crystal & symmetry & functional & ΔH$_{mix}$ relative to Ba$_{2}$Ga$_{3}$Al$_{4}$Ge (P-4m2) and Ba$_{2}$Ga$_{3}$Al$_{4}$Si (P-4m2) [meV per atom] \\
\hline
Ba$_{4}$Ga$_{6}$Al$_{8}$SiGe & I-42m & HSE & -0.483 \\